Simulation summary

RPBE//r²SCAN+rVV10 run on amorphous SiO2 with 4.1 OH per nm², etch step (*O)3SiF + Cl2(g) → (*O)2SiClF + *OCl (Cl2 breaking the Si-O back bond), at the Si that starts bonded to F at 1.58, O at 1.60, O at 1.61 and O at 1.63 Å, whose 1.63 Å bond breaks, 1.45 nm² cell (remark: not checked against measurements; one patch of a glass that a learned potential made; one site of one small amorphous model; the reference surface relaxed to a lower form; the surface is metastable, as it has a lower form) finished: adsorption energy before reaction (negative if bound) = 0.17 eV, reaction energy (from the separated reactants to the product) = 0.84 eV, reaction energy (from the separated reactants to the product, at the best site found) = 0.39 eV